Computed values

Formula, Space group, Case, Functional, Remark, Result
ZrIrAs, "Imm2, orthorhombic", "(1 0 0) face, film 4.1 angstroms in thickness", SevenNet-l3i5 (machine-learned potential), -, surface energy γ 1.4 J/m2
CsCl-type RhIn, "Pm-3m, cubic", -, PBEsol+DMFT, -, maximum dynamically screened moment of a d shell in the paramagnetic state 0.089 μB; largest instantaneous d-electron local moment 1.143 μB
ScBi3S6, R-3, -, MACE-MPA-0 (machine-learned potential), -, bulk modulus 49 GPa
Cu2GeSe3, "Cmc21, orthorhombic", "(1 0 0) face, film 11.7 angstroms in thickness", hybrid DFT (HSE06), -, E_vac − E_CBM 4.0 eV
SrLaSi4, "I-4m2, tetragonal", "(1 0 0) face, film 4.4 angstroms in thickness", DFT (PBEsol), -, computed VBM–CBM gap 0.0 eV
Mn3ZnC2, "P63/mmc, hexagonal", -, hybrid DFT (HSE06), -, DOS within ~0.4 eV of EF 0.281 states/eV per atom; DOS spin polarization near EF 0.72 %; highest spin magnetic moment among all atomic sites 3.053 μB
In4NP3, "Amm2, orthorhombic", "point defect V_In^{0} (next to 4 P), 32-site supercell", hybrid DFT (HSE06), -, computed E_LUMO − E_HOMO 0.000 eV
ScRh2Pt, P4/mmm, "Ti substituting for Sc, 1 in 8", DFT (r2SCAN), -, lattice parameter a 3.935 Å; unit-cell parameter c 3.870 Å; average distance from the dopant site to its 12 nearest neighbors 2.726 Å; change in average atomic volume -0.687 %
Cu2Ag7, "P-31m, trigonal", -, MACE-MPA-0 (machine-learned potential), -, modulus of rigidity (Hill average) 27.19 GPa; Young's modulus E in the Hill approximation 74.01 GPa; elastic stiffness coefficient c11 136.6 GPa; elastic stiffness coefficient c12 71.07 GPa; elastic stiffness coefficient c13 60.28 GPa; elastic stiffness coefficient c33 143.8 GPa
Ti4TaN4, I4/m, "Hf substituting for Ti, 1 in 16", r2SCAN+D3(BJ)-ATM, -, DOS within ~0.4 eV of EF 0.389 states/eV per atom
MoNiCu, "P-6m2, hexagonal", -, HISS, -, computed VBM–CBM gap 0.0 eV
Hf3Ta2S5Se5, P3m1, "As substituting for S (site 1 of 5), 1 in 15", OFR2, -, DOS within ~0.4 eV of EF 0.315 states/eV per atom
Pb6Te3Se2S, "Pmm2, orthorhombic", -, rev-vdW-DF2, -, V/N 31 Å^3/atom
ZnTa2O6, "Imm2, orthorhombic", "(1 0 0) face, film 8.4 angstroms in thickness", hybrid DFT (HSE06), -, nearest-neighbor distance averaged over all atoms 1.872 Å; distance between the top and bottom atomic planes of the slab 8.256 Å; shortest interatomic contact 1.805 Å
Cd2SnO4, Pbam, -, r2SCAN0, -, computed maximum gap around the Fermi energy 3.170 eV; computed E_LUMO − E_HOMO 3.170 eV
VSn2Se6, "R-3, rhombohedral", "2D slab, layer number N = 1", DFT (r2SCAN), not the ground state; doubtful, DOS within ~0.2 eV of EF 0.343 states/eV per atom